| Compound | Space group | Case | Theory | Remark | Formation energy [eV] |
|---|---|---|---|---|---|
| monoclinic MgO3Zn2 | C2/m, No. 12 | neutral Zn-site vacancy (site 2 of 2), 24-atom cell, from the pure elements | PBEsol | - | 4.30 |
| cubic cesium hexachlorostannate(IV) | Fm-3m, No. 225 | neutral H in an interstitial position, 36-atom cell, from the pure elements | LDA | - | 0.90 |
| HfZr2CN2 | P3m1 | neutral Hf-on-Zr antisite (next to 6 N), 24-atom cell, from the pure elements | PBEsol | doubtful: it includes the strain energy of another functional's geometry | -0.04 |
| GeSiO4 | Cmmm | neutral Ge-on-Si antisite, 48-atom cell, from the pure elements | PBE+D3(BJ) | doubtful: it includes the strain energy of another functional's geometry | 3.10 |
| tetragonal BrClTi | P4/nmm, No. 129 | neutral Ti-site vacancy, 24-atom cell, from the pure elements | PBEsol | doubtful: it includes the strain energy of another functional's geometry | 0.04 |
| GeSi9C4 | Cm | neutral C vacancy (site 1 of 4), 42-atom cell, from the pure elements | MACE-MPA-0 (machine-learned potential) | doubtful: it relaxed to a cell whose proportions differ from the given one's by over 8% | 1.09 |
| rhombohedral elemental antimony | R-3m, No. 166 | neutral C in an interstitial position, 32-atom cell, from the pure elements | SevenNet-l3i5 (machine-learned potential) | - | 3.28 |
| rhombohedral CsLaS2 | R-3m, No. 166 | neutral Cs-site vacancy, under +2% of biaxial strain in the (0001) plane (on the ordered crystal's own axes), 28-atom cell, from the pure elements | MACE-MPA-0 (machine-learned potential) | - | 2.37 |
| monoclinic NaSb | P21/c, No. 14 | neutral Na-on-Sb antisite defect (site 2 of 2), 32-atom cell, Sb-rich | r2SCAN | - | 1.55 |
| chalcopyrite zinc silicon diarsenide | I-42d, No. 122 | neutral As-site vacancy, 32-atom cell, from the pure elements | PBEsol | - | 2.78 |
| rhombohedral CoNiSi4 | R-3m, No. 166 | neutral Co-on-Si antisite defect (10-fold site), 24-atom cell, from the pure elements | PET-OMat-S (machine-learned potential) | - | 0.92 |
| TaSi5Ge6 | P-4m2 | neutral Si-on-Ge antisite (site 1 of 3), 24-atom cell, from the pure elements | PBEsol | - | -0.08 |
| β-trisilicon tetranitride | P63/m, No. 176 | neutral Si-site vacancy, 28-atom cell, N-rich | LDA | doubtful: it includes the strain energy of another functional's geometry | 9.04 |
| nickeline (nickel monoarsenide) | P63/mmc, No. 194 | neutral As-site vacancy, 32-atom cell, Ni-rich | r2SCAN | doubtful: it includes the strain energy of another functional's geometry | 0.91 |
| tetragonal C3Si | P-4m2, No. 115 | neutral Si-on-C antisite defect (next to 2 C and 2 Si), under +1% of biaxial strain in the (001) plane, 32-atom cell, Si-rich | MS2 | doubtful: it includes the strain energy of another functional's geometry | 3.67 |
| HfZrW4 | F-43m | neutral W-on-Zr antisite, 24-atom cell, from the pure elements | revPBE | doubtful: it includes the strain energy of another functional's geometry | 1.60 |
| trigonal Ga2In2Se3Te | P3m1, No. 156 | neutral Se-site vacancy (site 2 of 3), 32-atom cell, from the pure elements | PBE+D3 | doubtful: it includes the strain energy of another functional's geometry | 2.93 |
| triclinic Ge4Si3Sn3 | P1, No. 1 | neutral Ge-site vacancy (next to 2 Ge, 1 Si and 1 Sn), 30-atom cell, from the pure elements | PET-OMAD-S (machine-learned potential) | doubtful: a label or description may not fit the structure that was computed | 1.50 |
| monoclinic Ge2Si11Sn3 | Cm, No. 8 | neutral Sn-on-Si antisite defect (site 11 of 11), 48-atom cell, from the pure elements | MS2 | doubtful: it includes the strain energy of another functional's geometry | -0.13 |
| orthorhombic Ba2O6TiZr | Pmm2, No. 25 | neutral Ti-site vacancy, 40-atom cell, from the pure elements | PBEsol | - | 14.89 |
| monoclinic AlN3Sc2 | P2/m, No. 10 | neutral Sc-site vacancy (site 3 of 3), 24-atom cell, from the pure elements | PBE | - | 9.41 |
| monoclinic N6NbTa5 | Cm, No. 8 | neutral Ta-site vacancy (site 1 of 4), 24-atom cell, from the pure elements | LDA | doubtful: it includes the strain energy of another functional's geometry | 5.77 |
| InGa2Al3N6 | Cm | neutral Al vacancy (site 3 of 3), 36-atom cell, from the pure elements | r2SCAN | - | 9.41 |
| trigonal GeSSe | P3m1, No. 156 | neutral Se-site vacancy (site 1 of 2), 24-atom cell, from the pure elements | SevenNet-l3i5 (machine-learned potential) | doubtful: it includes the strain energy of another functional's geometry | 0.31 |
| CoCu2Al3 | P4/mmm | neutral Co-on-Al antisite (next to 6 Al and 8 Cu), 24-atom cell, from the pure elements | LDA | doubtful: it includes the strain energy of another functional's geometry | 0.47 |
| hexagonal Mo3Te8W | P-6m2, No. 187 | neutral Te-site vacancy (site 1 of 4), 36-atom cell, from the pure elements | vdW-DF-cx | doubtful: it includes the strain energy of another functional's geometry | 2.77 |
| tetragonal hafnium dioxide | P42/nmc, No. 137 | neutral Hf interstitial, 24-atom cell, Hf-rich | AM05 | doubtful: it includes the strain energy of another functional's geometry | 3.92 |
| trigonal CuS2Sc | P3m1, No. 156 | neutral S-site vacancy (3-fold site), 36-atom cell, from the pure elements | PBEsol | doubtful: it includes the strain energy of another functional's geometry | 3.41 |
| fcc elemental silver | - | neutral H in an interstitial position, 27-atom cell, from the pure elements | PBE | - | 0.55 |
| Zn2PBr | R3m | neutral P-on-Br antisite, 28-atom cell, from the pure elements | PET-OMat-S (machine-learned potential) | - | 1.71 |
| PbGe | F-43m | neutral Pb vacancy, 32-atom cell, Ge-rich | PBEsol | - | 2.08 |
| tetragonal CdSe2Zn | P-4m2, No. 115 | neutral Cd-site vacancy, 32-atom cell, from the pure elements | LDA | - | 3.05 |